We ran HSE06 on Rh3Ru (space group No. 221) and found that its volume is 13 Å3/atom.